At the DFT-LDA level, the point defect V_Se⁰ (4-fold site) in SnYSe₂O (space group No. 129) (pure-element reservoirs, 30-atom supercell) (remark: doubtful: it includes the strain energy of another functional's geometry) shows a formation energy of 1.31 eV.

At the GGA-PBEsol level, the point defect V_Sc⁰ (next to 12 Al, 1 La and 3 Sc) in Al₈Sc₃La (space group No. 156) (pure-element reservoirs, 36-atom supercell) shows a formation energy of 2.77 eV.